Computed values

WSc₆Sb₂ (P-62m, no. 189) | DFT-r2SCAN | CIELAB lightness L* 74 | CIELAB a* 9 | b* value 3 | chroma C* 9
L21 InAg₂Pr | DFT-r2SCAN | unscreened free-electron (Drude) plasma energy 4.37 eV | lowest bulk plasmon energy 11.77 eV | fraction of incident sunlight absorbed by an opaque specimen 45 % | fraction of daylight transmitted by a 10-nm-thick film 25 % | mean interband ε″ (800–2500 nm) 24
GeO2 (Pna21) | DFT-r2SCAN | hydrostatic pressure coefficient of the energy gap 33.2 meV/GPa | computed band-gap deformation potential dE_g/d ln V -0.70 eV | computed logarithmic volume derivative of the minimum direct bandgap -0.88 eV | bulk modulus of elasticity 21.0 GPa; vs measured: GeO2 (tetragonal, P42/mnm): bulk modulus 259 GPa
perovskite RhCaO₃ | DFT-r2SCAN | bulk elastic modulus 185 GPa